When FeSe [Fm-3m] is calculated with r²SCAN+rVV10 (remark: not the ground state), the magnetization M is 1.82 Bohr magnetons per atom. When Mn2PBr [R3m] (at 2 GPa) is calculated with GGA-PBE (remark: not the ground state), the magnetization M is 1.79 Bohr magnetons per atom. We ran r²SCAN on GdRuNiSi2 [I-4m2] and found that its magnetization M is 1.45 Bohr magnetons per atom. We ran r²SCAN on Zn2VO4 [Imma] and found that its magnetization M is 0.00 Bohr magnetons per atom. When α-Cr2O3 (+0.5% equibiaxial strain in (11-20)) is calculated with GGA-PBEsol, the magnetization M is 0.00 Bohr magnetons per atom. We ran HSE on GdAuSn [F-43m] (lattice fixed to that of ScAuSn) and found that its magnetization M is 2.34 Bohr magnetons per atom. When LiMnRhO4 [Imma] (uniaxial strain ∥ [100]: -1%) is calculated with GGA-PBEsol, the magnetization M is 0.43 Bohr magnetons per atom. When YCrO3 [Pm-3m] is calculated with GGA-PBEsol (remark: not the ground state), the magnetization M is 0.59 Bohr magnetons per atom. When AgFeMo2O8 [P2/c] is calculated with PBE+U, the magnetization M is 0.42 Bohr magnetons per atom. When TiV3O6 [R3] (-0.5% equibiaxial strain in (0001)) is calculated with r²SCAN, the magnetization M is 0.15 Bohr magnetons per atom. We ran GGA-PBE on Mn2HgTe3 [I-4m2] (spins antiparallel between neighbouring (110) planes) and found that its magnetization M is 0.00 Bohr magnetons per atom. We ran r²SCAN on CuCrSiO4 [Pnma] and found that its magnetization M is 0.43 Bohr magnetons per atom. We ran PBE+U on Zn2InMn3O8 [R-3m] and found that its magnetization M is 0.86 Bohr magnetons per atom. We ran GGA-PBEsol on La2CoAlO6 [P4/mmm] and found that its magnetization M is 0.11 Bohr magnetons per atom. When BaVO2S [Pmm2] (FM ordering) is calculated with r²SCAN+rVV10, the magnetization M is 0.20 Bohr magnetons per atom. When α-Na2Ti3Cl8 is calculated with r²SCAN+rVV10, the magnetization M is 0.46 Bohr magnetons per atom.